First-principles data

According to r²SCAN+rVV10, a free-standing (001) film of 6 cation layers cut from monoclinic (P21/c) Hf0.5Zr0.5O2 (Hf and Zr in alternate planes, 2×1 cell, bare, doped with 2 La for Hf and 1 O vacancy per 53 Å² cell, dopants in the second cation layer at the face with the lower vacuum level before doping) (remark: this method missed its lab check; the doped film is only metastable) has an energy change on moving La from the middle of the film to the given site (negative if favorable) of 0.002 eV per La.
According to r²SCAN on r²SCAN+rVV10 geometries, a freestanding HfO₂ membrane with (111) faces and 6 cation layers, derived from the monoclinic P21/c polymorph (bare, doped with 1 La for Hf and 1 interstitial H per 49 Å² cell, dopants in the outermost cation layer) (remark: the same calculation in r2SCAN+rVV10 missed its lab check) has an energy change on moving La from the middle of the film to the given site (negative if favorable) of -2.929 eV per La.
According to r²SCAN+rVV10, a free-standing (-111) film of 6 cation layers cut from monoclinic (P21/c) ZrO2 (with 2 H2O taken up on each face, doped with 1 La for Zr and 1 interstitial H per 44 Å² cell, dopants in the outermost cation layer) (remark: this method missed its lab check) has an energy change on moving La from the middle of the film to the given site (negative if favorable) of -1.453 eV per La.